DFT results

bare InP(110), etch step COF2(g) → COF (on 1 P) + F (on 1 In) (COF2 breaking its C-F bond), 1.47 nm² cell by rev-vdW-DF2//r2SCAN+rVV10 (remark: not checked against measurements; the path starts from an adduct; the saddle covers only a later part of the step) => activation barrier (from the adsorbed state) 0.02 eV, transition-state energy (relative to the separated reactants) -0.60 eV, overall barrier (largest rise from any state to a later one) 0.02 eV
amorphous SiO2 with a surface OH density of 4.1 nm⁻², reaction O-H* + O-Y(OH)2* → (O)2Y(OH)* + H2O (condensation; following O-H* + YCp3 → O-Y(C5H5)2* + CpH and then O-Y(C5H5)2* + H2O → O-Y(C5H5)(OH)* + CpH and then O-Y(C5H5)(OH)* + H2O → O-Y(OH)2* + CpH; the grafted Y is bonded to two O and one OH of the surface), in-plane supercell area of 1.45 nm² by HSE06-D3(BJ)//r2SCAN+rVV10 (remark: not checked against measurements; a surface group had already gained or lost an atom, unlike in the equation; may be largely strain; one patch of a glass that a learned potential made; the starting fragment isn't quite the equation's) => activation barrier (largest rise from a minimum to a saddle) 0.19 eV, reverse barrier (from the adsorbed products) 0.25 eV, overall barrier (largest rise from any state to a later one, desorption included) 0.89 eV
Si(111) covered by 1 ML H (one per top Si atom), etch step Cl2(g) → Cl (on a further Si) + Cl (on a further Si), with the surface's Si-Si and Si-Si parted, and Si-H formed (the first reaction of Cl2 near the Si-Si back bond of (*Si)SiCl3; once the site has reacted with 2 HCl), surface area of 1.15 nm² per cell by HSE06-D3(BJ)//r2SCAN+rVV10 (remark: r2SCAN+rVV10 missed its lab check on barriers; another bond may react more easily; its electronic state is in doubt) => activation barrier (from the adsorbed state) 1.06 eV, transition-state energy (relative to the separated reactants) 0.77 eV, reverse barrier 1.58 eV, overall barrier (largest rise from any state to a later one) 1.06 eV
hydroxylated α-Al2O3 substrate, (0001) face, bridging OH site density 15.3 nm⁻², reaction O-SiMe3* + [AlMe2(OiPr)]2 → O-Al2Me3(OiPr)2* + SiMe4 (inhibitor's displacement; following O-H* + SiMe3(NMe2) → O-SiMe3* + HNMe2; the grafted Si is bonded to one O of the surface), A = 1.37 nm² per surface cell by RPBE//r2SCAN+rVV10 (remark: not checked against measurements) => activation barrier (from the adsorbed state) 3.95 eV, transition-state energy (relative to the separated reactants) 4.44 eV, reverse barrier (from the adsorbed products) 3.77 eV, overall barrier (largest rise from any state to a later one, desorption included) 4.44 eV
hydroxyl-terminated hexagonal La2O3(0001) with a surface OH density of 10.0 nm⁻², reaction OH* + N2H4 → NHNH2* + H2O (surface group's replacement), A = 1.20 nm² per surface cell by rev-vdW-DF2//r2SCAN+rVV10 (remark: not checked against measurements; the barrier may be largely the molecule's release from another site; the saddle may be that of another motion) => activation barrier (from the adsorbed state) 1.08 eV, transition-state energy (relative to the separated reactants) 0.33 eV, reverse barrier (from the adsorbed products) 0.07 eV, overall barrier (largest rise from any state to a later one, desorption included) 1.51 eV
Ge(100)-(2×1), with one OH and one H on each dimer, and every OH on the same side of the row, etch step (*Ge)2(*GeH)Ge(OH) + HCl(g) → (*Ge)2(*GeH)GeCl + H2O(g) (HCl replacing OH), at the Ge that starts bonded to O at 1.80, Ge at 2.44, Ge at 2.45 and Ge at 2.52 Å, whose 1.80 Å bond breaks, 1.28 nm² cell by RPBE//r2SCAN+rVV10 (remark: r2SCAN+rVV10 missed its lab check on barriers; a higher saddle may lie on the way; a proton is already shared or passed in the adsorbed state; the saddle covers only a later part of the step) => activation barrier (from the adsorbed state) 0.02 eV
bare GaP(110), etch step (*Cl)2(*PH)GaCl → the surface without it + GaCl3(g) (GaCl3 leaving; once the site has reacted with 3 HCl), 1.25 nm² cell by r2SCAN+rVV10 (remark: not checked against measurements; no saddle was found) => activation barrier 1.86 eV
AlN(10-10), with one NH2 on each top Al and one H on each top N, reaction N-H* + AlHMe2 → N-AlMe2* + H2 (first ligand exchange), 0.93 nm² cell by RPBE//r2SCAN+rVV10 (remark: r2SCAN+rVV10 missed its lab check on barriers) => activation barrier (from the adsorbed state) 0.79 eV, transition-state energy (relative to the separated reactants) 0.09 eV, reverse barrier (from an intermediate) 0.22 eV
(100) ScF3 at the fivefold site, ligand transfer F* + Al(CH3)3 → CH3* + AlF(CH3)2, which hands CH3 to a top Sc atom (originally bonded to 5 F), surface area of 1.62 nm² per cell by HSE06-D3(BJ)//r2SCAN+rVV10 (remark: r2SCAN+rVV10 missed its lab check on barriers; a lower path may exist; no saddle was found) => activation barrier (from the adsorbed state) 2.59 eV
a-Si:H (10% H, H12Si108 cell), reaction Si-H + NH3 → Si-NH2 + H2 of one molecule with one Si-H bond, one selected 1.5 Å bond with a low TS, the attacked Si bonded to H at 1.50 Å and to Si at 2.32, 2.36 and 2.37 Å, the leaving H bonded to 1 Si by r2SCAN on r2SCAN+rVV10 geometries (remark: barely checked against measurements; a learned potential made the glass; probably about 0.2 eV too low, to judge by coupled cluster on molecules; the highest of 2 saddles) => activation barrier (from the molecule's lowest state beside the bond) 0.86 eV
β-Si3N4(0001) with 6.0 surface NH2 and 6.0 surface NH species per square nanometre, reaction N-H* + Ni(iPr-amd)2 → N-Ni(iPr-amd)* + HiPr-amd (first ligand exchange; iPr-amd = N,N'-diisopropylacetamidinato), A = 1.50 nm² per surface cell by HSE06-D3(BJ)//r2SCAN+rVV10 (remark: r2SCAN+rVV10 missed its lab check on barriers; a higher saddle may lie on the way; a spin crossing wasn't calculated) => activation barrier (from the adsorbed state) 0.55 eV, transition-state energy (relative to the separated reactants) -0.41 eV, reverse barrier (from the adsorbed products) 0.13 eV
otherwise H-covered Ge(001)-2×1, reaction SbH3(g) → SbH2* + H* (dissociative adsorption; SbH2 goes to the Sn atom and H to the Ge atom) at the two atoms of one dimer (bare Ge and bare Sn), 2.56 nm² cell by RPBE//r2SCAN+rVV10 (remark: r2SCAN+rVV10 missed its lab check on barriers; one fragment hasn't reached its own site) => activation barrier (from the adsorbed state) 0.40 eV, transition-state energy (relative to the separated reactants) 0.20 eV
fluorinated (111) surface of cubic bixbyite Y2O3, 3.1 F atoms/nm², ligand transfer F* + SiHCl(CH3)2 → Cl* + SiHF(CH3)2, which hands Cl to a top Y atom (originally bonded to 3 O and 3 F), surface area of 1.94 nm² per cell by HSE06-D3(BJ)//r2SCAN+rVV10 (remark: r2SCAN+rVV10 missed its lab check on barriers; the reagent may bind far more strongly at the surface's O) => activation barrier (from the adsorbed state) 1.00 eV, overall barrier (largest rise from any state to a later one, desorption included) 1.00 eV
otherwise clean InN(10-10), reaction H2(g) + C2H5* → H* + C2H6(g) (exchange with a surface group; the molecule's H atom bonds to the surface group's C atom, and the rest of the molecule stays on the surface) at a surface In atom, a neighbouring N bears H, 1.61 nm² cell by rev-vdW-DF2//r2SCAN+rVV10 (remark: not checked against measurements) => activation barrier (from the adsorbed state) 1.10 eV, transition-state energy (relative to the separated reactants) 1.00 eV, reverse barrier (from the adsorbed products) 1.13 eV, overall barrier (largest rise from any state to a later one, desorption included) 1.10 eV
ZrSiO4 (amorphous), reaction Si-O + NH3 → Si-NH2 + H-O of one molecule with one Si-O bond, averaged over 3 representative bonds by PBE0-D3(BJ) on r2SCAN+rVV10 geometries (remark: barely checked against measurements; a learned potential made the glass; probably about 0.2 eV too low, to judge by coupled cluster on molecules; the search is unsure in glasses with a metal; includes the molecule's move from another atom, where it may react more easily; at some sites a higher saddle may lie on the way) => activation barrier (from the molecule's lowest state beside the bond) 2.76 eV
(001)-oriented Si with an otherwise H-saturated 2×1 surface reconstruction, reaction CH3* + H* → CH4(g) (recombinative desorption) at facing atoms of two dimer rows (Si-CH3 and Ge-H), in-plane supercell area of 2.36 nm² by RPBE//r2SCAN+rVV10 (remark: r2SCAN+rVV10 missed its lab check on barriers) => activation barrier 2.62 eV, reverse barrier (from the adsorbed products) 1.11 eV